| compound | case | method | remark | minimum removal energy over the sites sampled, any ligands coming from the surface [eV] |
|---|---|---|---|---|
| HBr/MgO(100) (8.5 molecules nm⁻² adsorbed on the clean surface) | removal of one surface atom as MgBr2(g), 1.41 nm² supercell | r2SCAN+rVV10 | not checked against measurements; a rebuilt layer, which a real surface needn't reach; an upper bound | 3.23 |
| rearranged form of bare monoclinic ZrO2(001), after adsorbing 5.6 HCl per nm² | removal of one surface atom as H2O(g), 1.07 nm² cell | rev-vdW-DF2//r2SCAN+rVV10 | not checked against measurements; a rebuilt layer, which a real surface needn't reach; an upper bound | 1.40 |
| rearranged form of bare C54-TiSi2(001), after adsorbing 15.3 N per nm² | removal of one surface atom as Ti(g), 1.57 nm² cell | rev-vdW-DF2//r2SCAN+rVV10 | not checked against measurements; a rebuilt layer, which a real surface needn't reach; an upper bound | 7.97 |
| diamond(111), with one H on each top C atom, after replacing 1.1 H per nm² by F | removal of one surface atom as CF(g), 0.88 nm² supercell | RPBE//r2SCAN+rVV10 | not checked against measurements; an upper bound | 8.90 |
| previously adsorbate-free (110) face of rutile-structure GeO₂ loaded with 2.8 HBr per square nanometer | removal of one surface atom as H2O(g), 1.07 nm² supercell | HSE06//r2SCAN+rVV10 | not checked against measurements; an upper bound; sensitive to the slab's thickness | 3.02 |
| initially clean W(110) after adsorption of 10.6 I atoms per nm² | removal of one surface atom as WI2(g), 0.85 nm² supercell | RPBE//r2SCAN+rVV10 | not checked against measurements; a rebuilt layer, which a real surface needn't reach; an upper bound | 1.89 |
| initially clean Ta(110) after adsorption of 6.5 Cl atoms per nm² | removal of one surface atom as TaCl5(g), 0.92 nm² supercell | r2SCAN+rVV10 | not checked against measurements; an upper bound | 10.80 |
| initially clean Au(100) after adsorption of 8.9 H atoms per nm² | removal of one surface atom as AuH(g), 1.34 nm² supercell | rev-vdW-DF2//r2SCAN+rVV10 | not checked against measurements; an upper bound | 2.45 |
| GaN(0001), with NH2 on three in four of the top Ga atoms and NH3 on the rest, after replacing 8.6 NH2 per nm² by Cl | removal of one surface atom as GaCl3(g), 1.05 nm² cell | RPBE//r2SCAN+rVV10 | not checked against measurements; an upper bound; the polar slab has an unscreened field | 1.70 |
| O/4H-SiC(112̄0) at 29.8 O per nm², starting from the bare surface | removal of one surface atom as Si(g), 1.07 nm² supercell | rev-vdW-DF2//r2SCAN+rVV10 | not checked against measurements; a rebuilt layer, which a real surface needn't reach; an upper bound | 11.54 |
| β-Si3N4(0001) with 6.0 F and 6.0 NH per nm², after adsorbing 5.3 HF per nm² | removal of one surface atom as SiF4(g), 1.50 nm² cell | HSE06//r2SCAN+rVV10 | not checked against measurements; a rebuilt layer, which a real surface needn't reach; an upper bound | 1.26 |
| initially clean Al(100) after adsorption of 3.1 Br atoms per nm² | removal of one surface atom as AlBr3(g), 1.27 nm² supercell | RPBE//r2SCAN+rVV10 | not checked against measurements; a rebuilt layer, which a real surface needn't reach; an upper bound | 0.73 |
| initially clean Ru(101̄0) after adsorption of 8.7 Br atoms per nm² | removal of one surface atom as RuBr3(g), 0.92 nm² supercell | r2SCAN+rVV10 | not checked against measurements; an upper bound; r2SCAN+rVV10's magnetism here may be an artefact | 7.68 |
| Ge(111) with one H on every top Ge atom after H→Br exchange of 2.4 per nm² | removal of one surface atom as GeBr(g), 1.25 nm² supercell | rev-vdW-DF2//r2SCAN+rVV10 | not checked against measurements; an upper bound | 4.18 |
| amorphous Si₂N₂O whose surface holds 1.7 NH₂, 3.4 OH and 3.4 NH per nm², following adsorption of 6.8 HF per nm² | removal of one surface atom as NH3(g), 1.18 nm² supercell | rev-vdW-DF2//r2SCAN+rVV10 | not checked against measurements; a rebuilt layer, which a real surface needn't reach; an upper bound; one patch of a glass that a learned potential made; the starting surface has a lower form | 0.57 |
| HCl-treated amorphous HfO₂ (bare before treatment, 15.1 HCl/nm² adsorbed) | removal of one surface atom as H2O(g), 1.20 nm² supercell | RPBE//r2SCAN+rVV10 | not checked against measurements; a rebuilt layer, which a real surface needn't reach; an upper bound; one patch of a glass that a learned potential made | 0.82 |
| initially bare Nb(110), after adsorbing 13.0 I per nm² | removal of one surface atom as NbI5(g), 0.92 nm² cell | r2SCAN+rVV10 | not checked against measurements; a rebuilt layer, which a real surface needn't reach; an upper bound | 2.19 |
| initially clean Pd(111) after adsorption of 5.1 F atoms per nm² | removal of one surface atom as Pd(g), 0.79 nm² supercell | r2SCAN+rVV10 | not checked against measurements; an upper bound; its electronic state is in doubt; r2SCAN+rVV10's magnetism here may be an artefact | 5.07 |
| SrO-terminated tetragonal SrTiO₃ (001), originally clean, after adsorbing 14.9 HF per square nanometre | removal of one surface atom as H2O(g), 1.21 nm² supercell | RPBE//r2SCAN+rVV10 | not checked against measurements; a rebuilt layer, which a real surface needn't reach; an upper bound | 0.41 |
| initially clean Mo(211) after adsorption of 16.5 N atoms per nm² | removal of one surface atom as Mo(g), 0.97 nm² supercell | RPBE//r2SCAN+rVV10 | not checked against measurements; a rebuilt layer, which a real surface needn't reach; an upper bound; its electronic state is in doubt; r2SCAN+rVV10's magnetism here may be an artefact | 6.17 |
| AlN(0001) with every outermost Al singly capped (NH₂:NH₃ = 3:1), following NH₂ → Br ligand exchange at 9.0 nm⁻² | removal of one surface atom as AlBr3(g), 1.00 nm² supercell | HSE06//r2SCAN+rVV10 | not checked against measurements; a rebuilt layer, which a real surface needn't reach; an upper bound; the polar slab has an unscreened field | 0.65 |
| Si(111)-(2×2) with adatoms and rest atoms, originally bare, with an adsorbed HF density of 0.7 nm⁻² | removal of one surface atom as SiF(g), 1.53 nm² supercell | rev-vdW-DF2//r2SCAN+rVV10 | not checked against measurements; a rebuilt layer, which a real surface needn't reach; an upper bound | 5.81 |
| initially clean Ir(100) after adsorption of 0.9 I atoms per nm² | removal of one surface atom as Ir(g), 1.18 nm² supercell | rev-vdW-DF2//r2SCAN+rVV10 | not checked against measurements; an upper bound | 8.21 |
| initially clean Ag(100) after adsorption of 0.8 O atoms per nm² | removal of one surface atom as Ag(g), 1.33 nm² supercell | r2SCAN+rVV10 | not checked against measurements; an upper bound | 3.75 |
| H-covered buckled-dimer Si₀.₅Ge₀.₅(100)-p(2×2) (3.3 H per nm², starting from the bare surface) | removal of one surface atom as GeH(g), 1.23 nm² supercell | RPBE//r2SCAN+rVV10 | not checked against measurements; an upper bound; one random arrangement of the alloy | 4.84 |
| initially clean Rh(100) after adsorption of 7.0 Br atoms per nm² | removal of one surface atom as RhBr3(g), 1.15 nm² supercell | r2SCAN+rVV10 | not checked against measurements; an upper bound; its electronic state is in doubt; r2SCAN+rVV10's magnetism here may be an artefact | 7.23 |
| initially bare NiSi(010) surface (Pnma, shortest axis b) at an adsorbed O coverage of 28.3 nm⁻² | removal of one surface atom as Ni(g), 1.13 nm² supercell | rev-vdW-DF2//r2SCAN+rVV10 | not checked against measurements; a rebuilt layer, which a real surface needn't reach; an upper bound; r2SCAN+rVV10's magnetism here may be an artefact; the starting surface has a lower form | 5.00 |
| GaAs(110) slab, initially bare, with Br surface coverage of 11.8 atoms per square nanometre | removal of one surface atom as AsBr3(g), 1.35 nm² supercell | rev-vdW-DF2//r2SCAN+rVV10 | not checked against measurements; a rebuilt layer, which a real surface needn't reach; an upper bound | 1.52 |
| hydroxylated α-Al2O3(1-102), with 4.1 terminal OH and 4.1 bridging OH per nm², after adsorbing 6.6 HCl per nm² | removal of one surface atom as AlCl3(g), 1.22 nm² cell | r2SCAN+rVV10 | not checked against measurements; a rebuilt layer, which a real surface needn't reach; an upper bound; the starting surface has a lower form | 2.07 |
| initially bare InP(110), after adsorbing 8.2 I per nm² | removal of one surface atom as InI3(g), 1.47 nm² cell | r2SCAN+rVV10 | not checked against measurements; a rebuilt layer, which a real surface needn't reach; an upper bound | 0.88 |
| F-substituted a-InGaZnO₄ (initially bare, 3.4 O nm⁻² replaced, 2 F for each) | removal of one surface atom as InF3(g), 1.16 nm² supercell | RPBE//r2SCAN+rVV10 | not checked against measurements; a rebuilt layer, which a real surface needn't reach; an upper bound; one patch of a glass that a learned potential made | 3.06 |
| rearranged amorphous SiO₂ surface with free OH at an adsorbed HF coverage of 5.5 nm⁻² | removal of one surface atom as SiF4(g), 1.45 nm² supercell | RPBE//r2SCAN+rVV10 | not checked against measurements; a rebuilt layer, which a real surface needn't reach; an upper bound; one patch of a glass that a learned potential made | 0.51 |